Within Stillinger-Weber (force field), a (100)-oriented Zn₆TeS₂Se₃ surface (No. 5) (17.9 Å slab) is found to have a γ_surf of 1.00 J/m².